Calculated properties

Compound; Symmetry; Case; Method; Remark; ΔE_sub [eV]
tavorite-type FO₄PV; -; Fe substitutional on vanadium, on 1 of 4 sublattice sites; GGA-PBEsol; -; 3.36
Ir₂TaTi; P4/mmm, tetragonal; Nb substitutional on Ta, on 1 of 8 sublattice sites; LDA; doubtful: it includes the strain energy of another functional's geometry; 0.08
HfS₄Se₄Zr₃; P3, trigonal; As substitutional on S (next to 1 Hf and 2 Zr), on 1 of 12 sublattice sites; MACE-MPA-0+D3(BJ) (machine-learned potential); -; 2.35
InPd₃; Pm3̄m, cubic; Re substitutional on Pd, on 1 of 24 sublattice sites; WC; doubtful: it includes the strain energy of another functional's geometry; 2.08
S₃SnTeZr; -; Bi substitutional on S (site 1 of 3) in a sheet, on 1 of 18 sublattice sites; r²SCAN; doubtful; 2.41
BF₃Na₂O₄S; P1̄, triclinic; Mg substitutional on Na (next to 3 F and 3 O), on 1 of 8 sublattice sites; GGA-PBEsol; -; 2.65
As₃Cd₂CsMg₂; Pmmm, orthorhombic; In substitutional on Cd, on 1 of 8 sublattice sites; r2SCAN+rVV10; doubtful: it includes the strain energy of another functional's geometry; 0.65
BaSn2Ge2; I4/mmm; Cs substituting for Ba, 1 in 5; r2SCAN+SOC; -; 1.21
Hf₅Te₄; I4/m, tetragonal; Sn substitutional on Hf (13-fold site), on 1 of 15 sublattice sites; r²SCAN; -; 2.08
Br₅Cs₂SW; I4mm, tetragonal; P substitutional on S, on 1 of 4 sublattice sites; PET-MAD-S 1.6 (machine-learned potential); -; 1.50
MoSi2-type AlCr₂; -; vanadium substitutional on Al, on 1 of 9 sublattice sites; rev-vdW-DF2; doubtful: it includes the strain energy of another functional's geometry; 0.15
ILa₅Sn₃; P6₃/mcm, hexagonal; Te substitutional on I, on 1 of 4 sublattice sites; r²SCAN; -; -0.51
CsCrI3; Pbcn; Te substituting for I (site 1 of 2), 1 in 24; PET-OMat-S (machine-learned potential); doubtful: a reported test of magnetic order or of stability may not show what is said of it; 0.85
BeHg₅Te₆; Cm, monoclinic; Au substitutional on Hg (site 1 of 3), on 1 of 15 sublattice sites; GGA-PBEsol; -; 0.61
Ta4NbCN4; P3m1; Mo substituting for Nb, 1 in 4; LAK; doubtful: it includes the strain energy of another functional's geometry; 0.43
Ag₂F₅Zn; Cc, monoclinic; Cd substitutional on Zn, on 1 of 4 sublattice sites; r²SCAN; -; 0.34
Ba₅Ga₅Sn; P6̄m2, hexagonal; Y substitutional on Ba (14-fold site), on 1 of 15 sublattice sites; PET-OMAD-S (machine-learned potential); -; 0.06
MgZnSn; Cmc21; In substituting for Zn, 1 in 8; r²SCAN; -; 0.48
fluorite-type Al₂Pt; -; Si substitutional on Pt, on 1 of 8 sublattice sites; PET-OMat-S (machine-learned potential); -; 2.09
La5Sn3O; P63/mcm; Si substituting for Sn, 1 in 12; r²SCAN; doubtful: it includes the strain energy of another functional's geometry; 0.55
orthorhombic CuSe; -; I substitutional on Se (4-fold site), on 1 of 18 sublattice sites; LDA; doubtful: it includes the strain energy of another functional's geometry; 0.07
Ge₄Mo₉Si₂W; P1, triclinic; Al substitutional on Si (next to 10 Mo), on 1 of 4 sublattice sites; optB88-vdW; doubtful: it includes the strain energy of another functional's geometry; 0.05
Sb4O5Cl2; P21/c; Se substituting for Cl, 1 in 8; SevenNet-l3i5 (machine-learned potential); -; 1.56
FNa₃Te; R3̄m, rhombohedral; As substitutional on Te, on 1 of 7 sublattice sites; SevenNet-0+D3(BJ) (machine-learned potential); -; 1.74